First-principles data

amorphous indium gallium oxide with an atomic In:Ga ratio of 1:2, O atom (bonded to 2 In and 1 Ga; 3.27 Å from the defect) at an O vacancy (charge 0; the missing O was bonded to 1 In and 2 Ga; nearest metals Ga at 1.6 Å, Ga at 1.8 Å, In at 2.2 Å, Ga at 3.2 Å and Ga at 3.5 Å)
functional: r²SCAN
remark: such values missed their lab check; a learned potential made the glass
electric quadrupole coupling constant C_Q of the O-17 nucleus: 4.12 MHz
asymmetry parameter of the nuclear quadrupole interaction: 0.79